Calculated properties

Q: What does transition-state theory on r2SCAN+rVV10 (no better than guessing on published processes) give for the initial uptake of isopropoxodimethylaluminium after the inhibitor acetic acid (100 Pa; a layer with a one-molecule gap in each cell wherever it stays) on clean (111) surface of copper in comparison with amorphous SiO2 bearing 4.1 OH per square nanometer (P_prec = 10 Pa) (remark: this method missed its lab check on sticking probabilities; first steps on ideal surfaces, not a film's selectivity; one patch of a glass that a learned potential made; the reference surface relaxed to a lower form; the slab has a lower form; this approach missed its lab check on selectivity; uptake on Cu(111) may be too low)?
A: The log10(R_Cu(111)/R_SiO2) for uptake at 150 °C is 0.0 and the log10(R_Cu(111)/R_SiO2) for uptake at 250 °C is -0.1.